Computed values

1. fcc Cu: DFT (LDA) electronic density of states near the Fermi level (within about 0.4 eV) 0.283 states/eV per atom
2. tetragonal BaAl₄ [I4/mmm, no. 139], neutral vacancy on the Al sublattice (4-fold site), supercell of 45 atoms: DFT-PBEsol electronic density of states near the Fermi level (within about 0.4 eV) 0.301 states/eV per atom
3. monoclinic NiPt₃GeSi₃ [Pm, no. 6]: RPBE electronic density of states near the Fermi level (within about 0.4 eV) 0.298 states/eV per atom
4. rhombohedral SrNb₃O₆ [R3m, no. 160]: DFT-PBE electronic density of states near the Fermi level (within about 0.4 eV) 0.443 states/eV per atom
5. orthorhombic Mo₃ReS₈ [Pmm2, no. 25], In-for-Mo substitution (site 3 of 3), 1 out of 6: PBE+D3(BJ) electronic density of states near the Fermi level (within about 0.4 eV) 0.467 states/eV per atom
6. trigonal WPtS₃Te [P3m1, no. 156], Ta-for-W substitution, 1 out of 4: DFT-PBE electronic density of states near the Fermi level (within about 0.4 eV) 0.543 states/eV per atom
7. trigonal Hf₃TaNb₂N₆ [P3m1, no. 156], S-for-N substitution (site 1 of 6), x_S = 5.56%: vdW-DF-C09 electronic density of states near the Fermi level (within about 0.4 eV) 0.315 states/eV per atom
8. hexagonal YCo₄B [P6/mmm, no. 191], Hf-for-Y substitution (20-fold site), 1 out of 6: DFT-PBEsol electronic density of states near the Fermi level (within about 0.4 eV) 1.135 states/eV per atom, degree of spin polarisation around EF -44.93 %, largest local magnetic moment (spin contribution) 1.380 Bohr magnetons
9. orthorhombic Ag₅CuSn₂ [Pmm2, no. 25], Ge-for-Sn substitution (site 1 of 2), x_Ge = 12.5%: PW91 (remark: doubtful) electronic density of states near the Fermi level (within about 0.4 eV) 0.275 states/eV per atom
10. rhombohedral Ca₂Si₃C [R32, no. 155], neutral vacancy on the Ca sublattice (next to 4 C, 6 Ca and 10 Si), supercell of 24 atoms: DFT-PBE electronic density of states near the Fermi level (within about 0.4 eV) 0.303 states/eV per atom
11. C15 ZrV2 [Fd-3m]: DFT-PBEsol electronic density of states near the Fermi level (within about 0.4 eV) 1.720 states/eV per atom
12. rhombohedral Ga₂AsSb [R3m, no. 160]: DFT (LDA) electronic density of states near the Fermi level (within about 0.4 eV) 0.052 states/eV per atom
13. B2 CoFe [Pm-3m], neutral Fe vacancy, 32-atom cell: DFT-PBEsol (remark: doubtful) electronic density of states near the Fermi level (within about 0.4 eV) 0.651 states/eV per atom, degree of spin polarisation around EF -46.24 %
14. cubic ThB₆ [Pm3̄m, no. 221], La-for-Th substitution, 1 out of 4: DFT-r2SCAN (remark: doubtful: the k-mesh, or the interpolation on it, may be too coarse) electronic density of states near the Fermi level (within about 0.4 eV) 0.219 states/eV per atom
15. fcc Al: SCAN (remark: doubtful: the k-mesh, or the interpolation on it, may be too coarse) electronic density of states near the Fermi level (within about 0.4 eV) 0.399 states/eV per atom
16. trigonal TiCoNiSi₆ [P3m1, no. 156], neutral vacancy on the Si sublattice (next to 3 Co, 1 Ni and 6 Si), supercell of 36 atoms: DFT-PBE electronic density of states near the Fermi level (within about 0.4 eV) 0.357 states/eV per atom